Calculated properties

r2SCAN meta-GGA predicts that orthorhombic Nb5TaW6 (space group Immm) has a number of electrons in occupied 5d states per Ta atom of 4.0, a DOS-weighted average of E − EF over occupied Ta 5d states of -2.12 eV, a number of electrons in occupied 4d states per Nb atom of 4.3, a DOS-weighted average of E − EF over occupied Nb 4d states of -2.12 eV, a number of electrons in occupied 5d states per W atom of 4.9 and a DOS-weighted average of E − EF over occupied W 5d states of -1.99 eV.

r2SCAN meta-GGA predicts that monoclinic Al2F2K2O3 (space group C2/m) has a number of electrons in occupied 3p states per K atom of 6.0, a DOS-weighted average of E − E_VBM over occupied K 3p states of -11.68 eV, a number of electrons in occupied 3p states per Al atom of 0.7, a DOS-weighted average of E − E_VBM over occupied Al 3p states of -3.02 eV, a number of electrons in occupied 2p states per O atom of 5.3 and a DOS-weighted average of E − E_VBM over occupied O 2p states of -1.78 eV.